crystal, symmetry, case, functional, remark, result, experiment
W4SnS10, Cm, "sheet, 1 layer", rev-vdW-DF2, -, valence band maximum below the vacuum level 5.66 eV, -
monoclinic WHfTe3S, "Cm, No. 8", -, DFT (LDA), doubtful: it includes the strain energy of another functional's geometry, E_form -0.50 eV atom⁻¹, -
MgCN2, R-3m, "Pb substituting for Mg, 25% Pb", DD-r2SCANH, -, theoretical maximum gap around the Fermi energy 4.464 eV; theoretical electronic gap between occupied and empty levels 4.464 eV, -
(0 0 1) monoclinic ZnInGa surface, "C2/m, No. 12", 11.9 Å film, HSE03+SOC, -, WF 4.05 eV, -
monoclinic Mg3In2SnO8, "Cm, No. 8", "neutral point defect Li_i, 28-atom cell", DFT-r2SCAN, -, largest displacement magnitude among host-lattice atoms 0.267 Å, -
TiMoMn4, F-43m, "Ag substituting for Ti, 1 in 4", DFT-r2SCAN, -, unit-cell parameter a 6.646 Å; average distance from the impurity site to the 16 nearest atoms 2.771 Å; per-atom volume change ΔV/V0 -0.035 %, -
tetragonal CaZn3Al, "I4mm, No. 107", -, DFT (LDA), doubtful: it includes the strain energy of another functional's geometry, E_form -0.23 eV atom⁻¹, -
BaAu2InSn, -, "(100) thin film, about 9 Å thick, with Pt for the outermost Au", DFT-PBEsol, -, avg. NN distance rNN 2.809 Å; out-of-plane distance between the outermost atoms 7.260 Å; dNN between a substituted site and the rest of the film 2.596 Å, -
La3GeS2, P-3m1, -, DFT-PBEsol, -, mean density of states in a window of roughly ±0.2 eV centred on EF 0.535 states/eV per atom; polycrystalline shear modulus in the Voigt-Reuss-Hill approximation 38.78 GPa; VRH-averaged elastic modulus E 98.90 GPa; elastic modulus C11 124.8 GPa; elastic modulus C12 42.87 GPa; elastic modulus C13 57.32 GPa, -
cubic strontium aluminum niobate (Sr2AlNbO6), "Fm-3m, No. 225", "point defect Hf_Nb, 1 in 4", DFT-r2SCAN, -, substitution energy E_sub 0.56 eV, -
orthorhombic ordered Hf2In0.25Ga0.75C, "Imm2, No. 44", -, DFT-r2SCAN, -, E_form -0.88 eV atom⁻¹, -
lacunar spinel Mo4GaS8, "F-43m, No. 216", "point defect Se_S (3-fold site), 12.5% Se", DFT-r2SCAN, "doubtful: the cells may differ in a second way, such as a distortion that only some of them made, so their differences needn't come from the stated change", mean density of states in a window of roughly ±0.4 eV centred on EF 0.406 states/eV per atom, -
monoclinic V5Se3S, "Cm, No. 8", -, DFT-r2SCAN, -, volume per atom 15.4 Å³ per atom, -
monoclinic Sc2Pd2Ge, "C2/c, No. 15", "point defect Au_Pd, 1 in 12", r2SCAN+SOC, doubtful: it includes the strain energy of another functional's geometry, substitution energy E_sub 0.24 eV, -
orthorhombic ordered Hg0.5Zn0.5Te, "Pna21, No. 33", "neutral point defect Zn_Hg, 32-atom cell", DFT-r2SCAN, -, mean radial shift ⟨Δr⟩ of the defect's first neighbours (negative if inward) -0.153 Å; largest displacement magnitude among host-lattice atoms 0.160 Å, -
FeWO4Cl, P4/nmm, "sheet, 1 layer", r2SCAN+rVV10+SOC, not the ground state, magnetic moment per atom 0.71 Bohr magnetons per atom, -
MoBiF6, R-3, -, PET-OMat-S (machine-learned potential), doubtful: it relaxed to a cell whose proportions differ from the given one's by over 8%; without LO-TO splitting, highest-frequency Γ mode without LO–TO splitting 566 cm⁻¹, -
Nb3Mo4, R3m, "neutral Mo-on-Nb antisite (site 3 of 3), 28-atom cell, Mo-rich", DFT-PBEsol, -, E_f -0.16 eV, -
rhombohedral IrRh2Ni2Al5, "R3m, No. 160", "point defect Si_Al (next to 1 Ir, 1 Ni and 6 Rh), 5% Si", DFT-r2SCAN, -, unit-cell parameter a 4.155 Å; lattice constant c 25.52 Å; average distance from the impurity site to the 8 nearest atoms 2.494 Å; per-atom volume change ΔV/V0 -0.328 %, -
tetragonal Ba3Al2O6, "I4/mmm, No. 139", -, DFT-r2SCAN, -, unit-cell parameter a 3.862 Å; lattice constant c 21.78 Å; theoretical density 5.743 g/cc; avg. NN distance rNN 2.112 Å; average distance between Al and its 5 nearest neighbours 1.932 Å, -
V2Cr3, I4/mmm, -, DFT-r2SCAN, -, unit-cell parameter a 2.878 Å; lattice constant c 14.46 Å, -
tetragonal FeBiO4, "I41md, No. 109", -, SevenNet-0 (machine-learned potential), without LO-TO splitting, highest-frequency Γ mode without LO–TO splitting 623 cm⁻¹, -
NbW2MoSe8, Cm, "neutral W vacancy (site 1 of 2), 24-atom cell", HSE06+D3(BJ), -, mean density of states in a window of roughly ±0.4 eV centred on EF 0.049 states/eV per atom, -
tetragonal AISe, -, -, DFT-r2SCAN, -, unit-cell parameter a 6.148 Å; lattice constant c 11.88 Å; theoretical density 5.630 g/cc; avg. NN distance rNN 2.621 Å; minimum interatomic distance 2.610 Å, "a = 6.09 Å (chalcopyrite, 300 K), density 5.8 g/cm³ (chalcopyrite)"
cubic baria (BaO), "F-43m, No. 216", -, MACE-MPA-0 (machine-learned potential), -, B0 51 GPa, "BaO (Fm-3m): bulk modulus 74.06 GPa (298 K, isothermal)"
tetragonal ordered Cd0.75Hg0.25Te, "I-42m, No. 121", "point defect Bi_Te, 1 in 16", DFT (LDA), -, theoretical electronic gap between occupied and empty levels 0.000 eV, -
monoclinic IrNi7GeSi7, "Pm, No. 6", "point defect Mn_Ni (site 3 of 7), 14.3% Mn", DFT-HSE06, -, mean density of states in a window of roughly ±0.4 eV centred on EF 0.167 states/eV per atom, -
(1 0 0) monoclinic Ru2CuAl6 surface, "C2/m, No. 12", 4.2 Å film, DFT-PBEsol, -, mean density of states in a window of roughly ±0.2 eV centred on EF 0.514 states/eV per atom, -
orthorhombic silver tetrathioarsenate (Ag3AsS4), "Pmn21, No. 31", "(1 0 0) surface plane, 15.5 Å film", DFT-HSE06, -, theoretical bandgap 2.17 eV, -
orthorhombic Sr2Ag4GaSn3, "C222, No. 21", -, AM05, -, mean density of states in a window of roughly ±0.4 eV centred on EF 0.471 states/eV per atom, -
orthorhombic beryllium silicon nitride, -, "point defect W_Si, 1 in 16", DFT-HSE06, -, theoretical maximum gap around the Fermi energy 2.590 eV; theoretical electronic gap between occupied and empty levels 2.373 eV; total spin moment per cell 2 μB, -
(0 1 0) orthorhombic WRh5 surface, "Amm2, No. 38", 5.4 Å film, DFT-HSE06, doubtful: it includes the strain energy of another functional's geometry, γ_surf 2.84 J/m^2, -